Task: estimate the PBE result for a Ti atom occupying a Bi lattice site (TiBi) in BiFe2AlO6 (R3) (site fraction 1/4) (remark: doubtful).
Answer: net spin moment of the cell 0.331 μB and largest spin moment on one atom 3.468 μB

Task: estimate the PBE0@PBE result for a sheet of Bi3SbS2Te4 (Cm) (1 layer).
Answer: calculated smallest direct gap 2.288 eV

Task: estimate the PBEsol result for wakefieldite (YVO4).
Answer: density 4.290 g/cm³, mean distance to the nearest neighbour 1.806 Å, lattice constant a 7.108 Å, lattice constant c 6.246 Å and mean distance from Y to its 8 nearest neighbours 2.353 Å
Experiment gives it a density of 4.22 g/cm³ (298 K) and a = 7.123, c = 6.292 Å (zircon type).

Q: What does PET-OMAD-S (machine-learned potential) give for an AgAuCuSn(11-20) slab (P3m1) (4.2 Å thick)?
A: The surface energy is 0.87 J/m2.